First-principles data

Compound; Method; log₁₀ of the contact resistance-area product in Ω·cm²
B-doped a-Ti0.50Si0.50/Si contact (sample 14, dopant on Si site 4 in plane 4, with 4 Si neighbors); a tunnelling model on HSE06+SOC; -9.14
Se substituting for Si in atomic plane 4 of the interface between amorphous Ti0.33(Si,Ge)0.67 and Si0.5Ge0.5 (site 1, coordinated by 1 Ge and 3 Si, sample 4); a tunnelling model on r2SCAN (VASP, unrelaxed); -9.45